When a lithium-for-zinc substitution (Li(Zn)) (next to 6 La and 3 Mg) in LaMgZn (space group P31m, no. 157) (1 in 9) is calculated with r2SCAN meta-GGA, the substitution energy is 0.93 eV. When a cobalt-for-silicon substitution (Co(Si)) in Ir3Si (space group I4/mcm, no. 140) (1 in 8) is calculated with HSE06 hybrid DFT (remark: doubtful: it includes the strain energy of another functional's geometry), the substitution energy is 2.54 eV. We ran TM on a lutetium-for-scandium substitution (Lu(Sc)) (site 2 of 2) in As5GeSc8 (space group I-4, no. 82) (1 in 16) (remark: doubtful: it includes the strain energy of another functional's geometry) and found that its substitution energy is 0.14 eV. When a tellurium-for-antimony substitution (Te(Sb)) (site 2 of 4) in CdGa4Sb4Se (space group Cm, no. 8) (1 in 12) is calculated with WC (remark: doubtful: it includes the strain energy of another functional's geometry), the substitution energy is 0.22 eV. When As substituting for Te (site 1 of 2) in Cu2HgSiSTe3 (space group Cm) (1 in 12) is calculated with PET-OMat-S+D3(BJ) (machine-learned potential), the substitution energy is 0.37 eV. When a cadmium-for-indium substitution (Cd(In)) (2-fold site) in Bi2In2Sn (space group C2/m, no. 12) (1 in 12) is calculated with MACE-MPA-0 (machine-learned potential) (remark: doubtful), the substitution energy is 0.08 eV. When a lutetium-for-scandium substitution (Lu(Sc)) (site 2 of 2) in BiC2Sc4Zn (space group P-6m2, no. 187) (1 in 16) is calculated with HSE06 hybrid DFT (remark: doubtful: it includes the strain energy of another functional's geometry), the substitution energy is 0.23 eV. We ran r2SCAN meta-GGA on a molybdenum-for-tantalum substitution (Mo(Ta)) (site 3 of 4) in TaW (space group P-1, no. 2) (1 in 16) and found that its substitution energy is -0.42 eV.